Calculated properties

With r2SCAN+rVV10, we obtain for LiYS2 (Pmmn, orthorhombic) a volume of 20.4 A^3/atom.
Calculations on WTeO6 (R-3, rhombohedral) with HSE06 hybrid DFT yield a theoretical minimum direct band gap of 4.00 eV and a theoretical Eg (with SOC) of 3.47 eV.
Calculations on a neutral La vacancy (VLa) in NaCaLa4Pt6As6 (C2, monoclinic) (La-rich growth conditions) with r2SCAN meta-GGA yield a defect formation energy of 4.80 eV.
Calculations on a neutral Cu vacancy (VCu) in U2CuAu3 (Fmmm, orthorhombic) with r2SCAN meta-GGA yield a change in net magnetic moment per vacancy of 0.47 μ_B.
Calculations on Li on Zn's site in Cs2CdZn5O7 (Pmn21) with the study of a defect (r2SCAN+rVV10, against HSE06's band edges, with one trapped carrier's self-interaction removed) yield a dopant formation energy ΔEf at EF = E_VBM + Eg/2 of 0.04 eV.
With r2SCAN meta-GGA, we obtain for BaPtGaO (P4/nmm, tetragonal) a G of 42 GPa and a Young's modulus E of 110 GPa.
With r2SCAN meta-GGA, we obtain for Mn2SiB2 (Cmmm) a Wulff-averaged surface energy of 1.53 J/m2, a surface area fraction of the dominant form on the equilibrium crystal shape of 56 %, an equilibrium morphology flatness of 1.1, an elongation of the equilibrium morphology of 1.11 and a formation energy of a 5-nanometer particle of -0.180 eV/atom.
Calculations on ScNi14Si (P4/mmm, tetragonal) with r2SCAN meta-GGA yield an E_form of -0.15 eV/atom.